DFT results

When neutral Li at an interstitial site in Ti<sub>5</sub>SiN<sub>8</sub> (#82) (simulation box of 28 atoms) is calculated with hybrid DFT (HSE06), the calculated maximum bandgap in the neighbourhood of the Fermi energy is 1.798 eV and the calculated occupied-unoccupied gap is 0.000 eV.
We ran DFT (PBEsol) on cristobalite silicon dioxide (#92) and found that its calculated maximum bandgap in the neighbourhood of the Fermi energy is 5.552 eV and its calculated occupied-unoccupied gap is 5.552 eV. When SiO2 (phase not stated) is measured, the band gap is 9.0 eV (indirect).
We ran hybrid DFT (HSE06) on N substituting for O (next to 1 W) in tungsten(VI) oxide (WO<sub>3</sub>) (#113) (dopant: N, 4.17%) (remark: doubtful: the cells may differ in a second way, such as a distortion that only some of them made, so their differences needn't come from the stated change) and found that its calculated maximum bandgap in the neighbourhood of the Fermi energy is 1.346 eV and its calculated occupied-unoccupied gap is 1.346 eV. Measurements on WO3 (P21/c) find a band gap of 2.7 eV (n-type).
When a neutral missing Ge atom in a sheet of GeSb<sub>2</sub>S<sub>4</sub> (simulation box of 28 atoms) is calculated with PBE0@PBE, the calculated maximum bandgap in the neighbourhood of the Fermi energy is 1.430 eV and the calculated occupied-unoccupied gap is 1.430 eV.
We ran rev-vdW-DF2 on O substituting for N in boron nitride (BN) (#42) (site fraction 1/12) and found that its calculated maximum bandgap in the neighbourhood of the Fermi energy is 3.010 eV and its calculated occupied-unoccupied gap is 0.000 eV. In experiments on undoped BN (h-BN, P63/mmc), the band gap is 5.97 eV (approximate).
When neutral O at an interstitial site in CdBe<sub>4</sub>S<sub>3</sub>Se<sub>2</sub> (#8) (simulation box of 30 atoms) is calculated with SCAN, the calculated maximum bandgap in the neighbourhood of the Fermi energy is 1.961 eV and the calculated occupied-unoccupied gap is 1.961 eV.
We ran PBEsol0 on a neutral In antisite on the Al site in ordered In<sub>0.5</sub>Al<sub>0.5</sub>Sb (#115) (32-atom supercell at +1% (001) epitaxial strain) and found that its calculated maximum bandgap in the neighbourhood of the Fermi energy is 2.031 eV and its calculated occupied-unoccupied gap is 2.031 eV.
When Al<sub>3</sub>PAs<sub>2</sub> (#156) is calculated with HSE06+D3(BJ), the calculated maximum bandgap in the neighbourhood of the Fermi energy is 2.093 eV and the calculated occupied-unoccupied gap is 2.093 eV.